Calculated properties

[LAK on r2SCAN geometries] low-density a-InGaZnO4 (ρ = 5.24 g/cm³), O atom (bonded to 1 In, 1 Ga and 1 Zn; 3.13 Å from the defect) at an O vacancy holding two H (charge +2; as one H on metal and a hydroxyl; the missing O was bonded to 2 In and 2 Zn; nearest metals Zn at 1.9 Å, Zn at 2.0 Å, In at 2.3 Å, In at 2.7 Å and Ga at 3.5 Å) (remark: such values missed their lab check; a learned potential made the glass): NQCC C_Q for ¹⁷O = 5.41 MHz